Compound	System	Method	Remark	Mean electrostatic potential at layer 2's atoms minus layer 1's (from the bottom) [mV]	Mean electrostatic potential at layer 3's atoms minus layer 2's (from the bottom) [mV]	Mean electrostatic potential at layer 4's atoms minus layer 3's (from the bottom) [mV]	Mean electrostatic potential at layer 5's atoms minus layer 4's (from the bottom) [mV]	Mean electrostatic potential at layer 6's atoms minus layer 5's (from the bottom) [mV]
6-layer WSe2 in AbA BcB AbA CaC BcB CaC stacking	stacking written from the bottom layer up, anion sites capitalized	HSE06 on r2SCAN+rVV10 geometries	not checked against measurements	-36.2	45.5	46.5	45.4	-51.8